* BaNi₆As₂ (P4/mmm): r2SCAN meta-GGA quadrupole coupling size (As) 19.9 MHz, highest NQR line (As) 9.94 MHz
* Rb2NaCuBr5 (Cmc21): r2SCAN+U+rVV10 quadrupole coupling size (Cu) 68.6 MHz, highest NQR line (Cu) 34.3 MHz
* TaMn2Pd8 (C2/m): r2SCAN meta-GGA quadrupole coupling size (Mn) 10.7 MHz, highest NQR line (Mn) 2.85 MHz
* Hf₃Zr₃IrSb₂ (P6̄2m): r2SCAN meta-GGA quadrupole coupling size (Zr) 25.6 MHz, highest NQR line (Zr) 7.11 MHz, field gradient Vzz (Sb) -0.72 ×10²¹ V/m², field gradient's asymmetry (Sb) 0.00, quadrupole coupling size (Sb) 9.41 MHz, highest NQR line (Sb) 2.82 MHz
* C₂₂H₃₆N₆NiO₂S₄ (P1̄): r2SCAN+rVV10 quadrupole coupling size (O) 7.77 MHz, highest NQR line (O) 2.22 MHz
* KCaScCl₆ (P3̄1c): r2SCAN+rVV10 quadrupole coupling size (Ca) 0.807 MHz, highest NQR line (Ca) 0.173 MHz, field gradient Vzz (Sc) -0.158 ×10²¹ V/m², field gradient's asymmetry (Sc) 0.00, quadrupole coupling size (Sc) 0.839 MHz, highest NQR line (Sc) 0.180 MHz
* InVMo2O8 (P-3m1): r2SCAN+U quadrupole coupling size (V) 9.59 MHz, highest NQR line (V) 2.04 MHz, field gradient Vzz (Mo) 2.58 ×10²¹ V/m², field gradient's asymmetry (Mo) 0.05, quadrupole coupling size (Mo) 1.37 MHz, highest NQR line (Mo) 0.411 MHz
* ThPtAs (P3m1): r2SCAN meta-GGA quadrupole coupling size (As) 75.7 MHz, highest NQR line (As) 37.8 MHz
* CsLaGeI₆ (P312): r2SCAN+rVV10 quadrupole coupling size (La) 1.58 MHz, highest NQR line (La) 0.338 MHz, field gradient Vzz (Ge) -1.00 ×10²¹ V/m², field gradient's asymmetry (Ge) 0.00, quadrupole coupling size (Ge) 4.76 MHz, highest NQR line (Ge) 0.793 MHz
* NiPt₆Al₂ (Fmmm): r2SCAN meta-GGA quadrupole coupling size (Al) 3.68 MHz, highest NQR line (Al) 1.07 MHz
* sodium tricyanomelaminate trihydrate (P6̄2c): r2SCAN+rVV10 quadrupole coupling size (O) 8.56 MHz, highest NQR line (O) 2.33 MHz
* C16H17ClN4OS (P-1): r2SCAN+rVV10 quadrupole coupling size (S) 32.1 MHz, highest NQR line (S) 17.9 MHz, field gradient Vzz (Cl) 34.4 ×10²¹ V/m², field gradient's asymmetry (Cl) 0.11, quadrupole coupling size (Cl) 68.0 MHz, highest NQR line (Cl) 34.1 MHz
* CaCu₂O₃ (Pmmn): r2SCAN meta-GGA quadrupole coupling size (Cu) 24.0 MHz, highest NQR line (Cu) 12.3 MHz
* Ti2Mn2CoIrGe2 (P-4m2): r2SCAN meta-GGA quadrupole coupling size (Co) 3.98 MHz, highest NQR line (Co) 0.852 MHz, field gradient Vzz (Ge) 0.41 ×10²¹ V/m², field gradient's asymmetry (Ge) 0.91, quadrupole coupling size (Ge) 1.93 MHz, highest NQR line (Ge) 0.299 MHz
* Rb₂Ba₆Sb₅HO (I4/mcm): r2SCAN+rVV10 quadrupole coupling size (O) 0.264 MHz, highest NQR line (O) 0.079 MHz, field gradient Vzz (H) 0.27 ×10²¹ V/m², field gradient's asymmetry (H) 0.00, quadrupole coupling size (H) 0.018 MHz, highest NQR line (H) 0.014 MHz
* Be₃Mn₄Si₃O₁₂Se (P4̄3n): r2SCAN+U quadrupole coupling size (Mn) 1.55 MHz, highest NQR line (Mn) 0.465 MHz, field gradient Vzz (Si) 0.43 ×10²¹ V/m², field gradient's asymmetry (Si) 0.00, field gradient Vzz (O) -4.74 ×10²¹ V/m², field gradient's asymmetry (O) 0.96
* Y₅ZnGa₂ (I4/mcm): r2SCAN meta-GGA quadrupole coupling size (Ga) 13.6 MHz, highest NQR line (Ga) 7.23 MHz
* Ti₂GaAl₅ (Pbam): r2SCAN meta-GGA quadrupole coupling size (Ga) 20.5 MHz, highest NQR line (Ga) 10.3 MHz
* Hf₂NiAs (P2₁/m): r2SCAN meta-GGA quadrupole coupling size (As) 15.5 MHz, highest NQR line (As) 7.74 MHz
* CdSnGeO₅ (C2/c): r2SCAN meta-GGA quadrupole coupling size (Ge) 13.6 MHz, highest NQR line (Ge) 2.11 MHz
* Ru₂Rh₄Pd (R3̄m): r2SCAN meta-GGA quadrupole coupling size (Pd) 41.9 MHz, highest NQR line (Pd) 12.6 MHz
* CoNi₂Pd (R3m): r2SCAN meta-GGA quadrupole coupling size (Pd) 19.8 MHz, highest NQR line (Pd) 5.94 MHz
* LaCu2Al2 (I4/mmm): r2SCAN meta-GGA quadrupole coupling size (Cu) 3.64 MHz, highest NQR line (Cu) 1.82 MHz, field gradient Vzz (Al) -1.26 ×10²¹ V/m², field gradient's asymmetry (Al) 0.00, quadrupole coupling size (Al) 4.47 MHz, highest NQR line (Al) 1.34 MHz
* Hg3AsSe4I (P63mc): r2SCAN+rVV10 quadrupole coupling size (I) 88.7 MHz, highest NQR line (I) 26.6 MHz
* SrZnAsO (P-3m1): r2SCAN meta-GGA quadrupole coupling size (Zn) 9.02 MHz, highest NQR line (Zn) 2.71 MHz, field gradient Vzz (As) 21.8 ×10²¹ V/m², field gradient's asymmetry (As) 0.00, quadrupole coupling size (As) 164 MHz, highest NQR line (As) 81.9 MHz
* PtZnGa₂ (Cmcm): r2SCAN meta-GGA quadrupole coupling size (Ga) 15.0 MHz, highest NQR line (Ga) 7.71 MHz
* Ca₂TiVO₆ (P2₁/m): r2SCAN+U quadrupole coupling size (V) 9.03 MHz, highest NQR line (V) 1.91 MHz
* LaGaZrO₅ (C2/c): r2SCAN meta-GGA quadrupole coupling size (Ga) 13.9 MHz, highest NQR line (Ga) 7.11 MHz, field gradient Vzz (Zr) -9.94 ×10²¹ V/m², field gradient's asymmetry (Zr) 0.71, quadrupole coupling size (Zr) 42.3 MHz, highest NQR line (Zr) 11.7 MHz
* SrCo₂Ga (P6₃/mmc): r2SCAN meta-GGA quadrupole coupling size (Co) 20.6 MHz, highest NQR line (Co) 4.42 MHz, field gradient Vzz (Ga) 14.5 ×10²¹ V/m², field gradient's asymmetry (Ga) 0.00, quadrupole coupling size (Ga) 60.1 MHz, highest NQR line (Ga) 30.1 MHz
* SrZnAl3 (I4mm): r2SCAN meta-GGA quadrupole coupling size (Zn) 7.98 MHz, highest NQR line (Zn) 2.39 MHz
* lanthanum aluminate (Imma): r2SCAN meta-GGA quadrupole coupling size (Al) 0.140 MHz, highest NQR line (Al) 0.038 MHz
* Ba₃Mn₂HfO₉ (P6₃/mmc): r2SCAN+U quadrupole coupling size (Hf) 351 MHz, highest NQR line (Hf) 75.2 MHz